{"compound": "ordered GaAs0.2Sb0.8", "space_group": "I-4", "method": "MACE-MPA-0 (machine-learned potential)", "remark": "without LO-TO splitting", "top zone-centre optical mode [cm^-1]": 221}
{"compound": "MgCrO4", "space_group": "Cmcm", "system": "Nb replacing Cr (NbCr), 25% Nb", "method": "DFT (PBEsol)", "net spin magnetic moment per cell [μ_B]": 1, "maximum atom-resolved spin moment [μ_B]": 0.180}
{"compound": "ordered Sc0.875Al0.125N", "space_group": "Cmmm", "system": "neutral Sc vacancy (VSc) (site 1 of 3), 32-atom cell", "method": "DFT-LDA", "remark": "doubtful", "net spin magnetic moment per cell [μ_B]": 0.175, "maximum atom-resolved spin moment [μ_B]": 0.027}
{"compound": "Ga3AsSb2(1 0 0)", "space_group": "I-4m2", "system": "4.2 Å film", "method": "DFT (PBEsol)", "E_vac − E_VBM [eV]": 4.81}
{"compound": "WP", "space_group": "P-6m2", "method": "DFT (PBE)", "near-Fermi-level density of states (DOS, window half-width ≈ 0.4 eV) [states/eV per atom]": 0.390}
{"compound": "Mg3CoSi2O8", "space_group": "Pmc21", "method": "SevenNet-0 (machine-learned potential)", "atomic volume [Å³ per atom]": 10.8}
{"compound": "InGaAlN3(0 0 1)", "space_group": "P21", "system": "9.8 Å film", "method": "PET-OMat-S (machine-learned potential)", "specific surface energy [J/m²]": 1.82}
{"compound": "CoSbS", "space_group": "P213", "measured": "CoSbS (pararammelsbergite type, Pbca): band gap = 0.5 eV (thermal gap, from data above 600 K, resistivity vs temperature)", "method": "optB88-vdW", "calculated width of the largest electronic gap close to EF [eV]": 0.609, "calculated HOMO-LUMO gap [eV]": 0.609}
{"compound": "CdZnTe2", "system": "(110) film, about 9 Å thick, with S for the outermost Te", "method": "PBE+D3(BJ)", "E_vac − E_VBM [eV]": 5.45}
{"compound": "GeSiCSn(11-20)", "space_group": "P3m1", "system": "7.4 Å film", "method": "DFT (PBE)", "CBM depth below vacuum [eV]": 4.53}
{"compound": "Ga2AlN2P", "space_group": "Cm", "system": "Hg substituting for Ga (site 2 of 4), 25% Hg", "method": "r2SCAN meta-GGA", "calculated HOMO-LUMO gap [eV]": 0.000}
{"compound": "hexagonal Na3P(0001)", "system": "13.2 Å film", "method": "HSE06@PBE", "remark": "doubtful: the k-mesh, or the interpolation on it, may be too coarse", "E_vac − E_VBM [eV]": 3.08}